Within N12, MgHg4STe4 (space group Imm2) is found to have a volume of 32.5 A^3/atom.